Calculated properties

the Mn-Fe-Co compound MnFeCo2 (P2/m) ((010) plane strained biaxially by -1.2%) was studied in PBEsol (remark: doubtful), where its density of states within about 0.2 eV of the Fermi level equals 1.376 states/eV per atom. NaCl-type lanthanum antimonide ((001) plane strained biaxially by +0.5%) was studied in revPBE+D3(BJ)-ATM (remark: doubtful), where its density of states within about 0.2 eV of the Fermi level equals 0.141 states/eV per atom. Hf3CN2 (P-3m1) ((0001) plane strained biaxially by -1.6%) was studied in PBE, where its density of states within about 0.2 eV of the Fermi level equals 0.266 states/eV per atom, its energy relative to the unstrained cell equals 10.82 meV/atom and its mean in-plane stress, positive in tension equals -8.739 GPa. silver copper antimonide (Ag2CuSb) (Pmn2_1) was studied in r²SCAN, where its density of states within about 0.2 eV of the Fermi level equals 0.216 states/eV per atom. titanium iridium silicide (TiIrSi2) (Pmmm) was studied in PBEsol, where its density of states within about 0.2 eV of the Fermi level equals 0.541 states/eV per atom, its mean Fermi velocity equals 4.314 10⁵ m/s, its shear modulus (Hill average) equals 35.81 GPa, its Young's modulus (Hill average) equals 101.5 GPa, its Poisson's ratio (Hill average) equals 0.417 and its longitudinal speed of sound in a polycrystal equals 5.249 km/s. An ultrathin sheet of niobium molybdenum telluride (NbMoTe4) (under an in-plane biaxial strain of +4%) was studied in LDA, where its density of states within about 0.2 eV of the Fermi level equals 0.785 states/eV per atom. Within PBE, alpha′-Ag3In (Pm-3m) is found to have a density of states within about 0.2 eV of the Fermi level of 0.286 states/eV per atom. Within TPSS, Pb2TiNbO6 (P4/mmm) is found to have a density of states within about 0.2 eV of the Fermi level of 0.250 states/eV per atom, a spin polarisation near the Fermi level of 7.22 % and a largest spin moment on one atom of 0.202 μB. Within r²SCAN, L12 FePt3 (remark: not the ground state) is found to have a density of states within about 0.2 eV of the Fermi level of 0.751 states/eV per atom, a mean Fermi velocity of 4.034 10⁵ m/s, a spin polarisation near the Fermi level of -21.24 % and a largest spin moment on one atom of 3.576 μB. Experimentally, it has an ordered moment of 3.3 μB (Cu3Au type, for Fe, atomically ordered, neutron diffraction). the Au-Zn compound Au5Zn (R32) was studied in r²SCAN, where its density of states within about 0.2 eV of the Fermi level equals 0.266 states/eV per atom. Within LDA, Ge3C (C2/m) is found to have a density of states within about 0.2 eV of the Fermi level of 0.056 states/eV per atom. Within PW91, tetragonal zirconium trialuminide is found to have a density of states within about 0.2 eV of the Fermi level of 0.267 states/eV per atom. Within LDA, ZrMo3N4 (C2/m) is found to have a density of states within about 0.2 eV of the Fermi level of 0.512 states/eV per atom. the Ba-Al compound BaAl4 (I4/mmm) (-1.5% uniaxial deformation along [001]) was studied in BLYP, where its density of states within about 0.2 eV of the Fermi level equals 0.304 states/eV per atom, its energy relative to the unstrained cell equals 1.448 meV/atom and its uniaxial stress, positive in tension equals -1.156 GPa. Within LAK, the Hf-Pt compound HfPt5 (F-43m) is found to have a density of states within about 0.2 eV of the Fermi level of 0.483 states/eV per atom. niobium tungsten sulfide (NbWS4) (P-6m2) ((0001) plane strained biaxially by +0.8%) was studied in GFN1-xTB (tight binding), where its density of states within about 0.2 eV of the Fermi level equals 0.758 states/eV per atom, its energy relative to the unstrained cell equals 1.437 meV/atom and its mean in-plane stress, positive in tension equals 1.488 GPa. ordered CoAuIn1.5Al1.5 (Pm) was studied in r²SCAN (remark: doubtful), where its density of states within about 0.2 eV of the Fermi level equals 0.324 states/eV per atom. rock-salt VC (Fm-3m) was studied in PBEsol, where its density of states within about 0.2 eV of the Fermi level equals 0.544 states/eV per atom and its mean Fermi velocity equals 4.794 10⁵ m/s. Within PBEsol, strontium niobium zirconium oxide (Sr2NbZrO6) (P4/mmm) (external pressure of 15 GPa) is found to have a density of states within about 0.2 eV of the Fermi level of 0.186 states/eV per atom. Within PBE, BaCaNI (Pmm2) (external pressure of 2 GPa) is found to have a density of states within about 0.2 eV of the Fermi level of 0.136 states/eV per atom. platinum cobalt germanide (PtCo3Ge4) (Pm) was studied in PBE (remark: doubtful), where its density of states within about 0.2 eV of the Fermi level equals 0.521 states/eV per atom. LaZn (Pm-3m) was studied in PBE, where its density of states within about 0.2 eV of the Fermi level equals 0.970 states/eV per atom and its mean Fermi velocity equals 4.448 10⁵ m/s. Within PBE, niobium molybdenum nitride (NbMoN2) (P-3m1) (+3% biaxial (11-20) strain at constant perpendicular cell length) is found to have a density of states within about 0.2 eV of the Fermi level of 0.457 states/eV per atom, an energy relative to the unstrained cell of 45.06 meV/atom and a mean in-plane stress, positive in tension of 21.02 GPa. silver cadmium nitride (AgCdN) (P-6m2) was studied in r2SCAN+D3(BJ), where its density of states within about 0.2 eV of the Fermi level equals 0.060 states/eV per atom.